{"formula": "reconstructed OH-terminated amorphous InGaZnO4 after addition of HCl at 0.9 per nm²", "case": "recoil ejection of Cl from the surface, outermost Cl atom with 1 Cl-In bond to the surface, recoil along the outward surface normal, 1.16 nm² cell, 0 K", "xc": "r²SCAN", "remark": "a learned potential made the glass; on a coarse k-mesh that may miss the band edges", "calculated VBM–CBM gap of the slab before the recoil kick [eV]": 2.09}
{"formula": "rearranged form of amorphous Al2O3 with F, then modified (O replaced by 2 F: 0.9 per nm²)", "case": "recoil ejection of AlF from the surface, collective outward-normal kick to AlF including bridging ligands, 3 Al-O, 1 Al-F and 1 F-Al surface bonds, Al 3.95 Å below the highest atom, 1.11 nm² cell, 0 K", "xc": "r²SCAN", "remark": "a learned potential made the glass; on a coarse k-mesh that may miss the band edges", "calculated VBM–CBM gap of the slab before the recoil kick [eV]": 4.77}
{"formula": "H-terminated Si(110) with an additional 9.6 H per nm²", "case": "recoil ejection of SiH3 from the surface, recoil group: whole SiH3, direction: outward normal, surface attachment: 1 Si-Si bond, depth of group's Si below highest atom: 2.44 Å, cell: 1.25 nm², temperature: 0 K", "xc": "r²SCAN", "remark": "on a coarse k-mesh that may miss the band edges", "calculated VBM–CBM gap of the slab before the recoil kick [eV]": 2.23}
{"formula": "α-quartz SiO2(0001), bare surface closed by siloxane (Si–O–Si) bridges, with HCl added at 0.7 per nm²", "case": "recoil ejection of SiCl from the surface, whole SiCl group kicked along the outward surface normal, 3 Si–O bonds to the surface, group's Si atom 1.94 Å below the topmost atom, 1.44 nm² cell, 0 K", "xc": "r²SCAN", "remark": "on a coarse k-mesh that may miss the band edges", "calculated VBM–CBM gap of the slab before the recoil kick [eV]": 6.37}